Simulation summary

formula  symmetry  system  theory  remark  DOS near E_F (about ±0.2 eV) [states/eV per atom]
FeSi-type RhSn  -  -0.5% axial strain in the [110] direction  r²SCAN  doubtful  0.228
AuAg  P-6m2, no. 187  -  PBEsol  -  0.299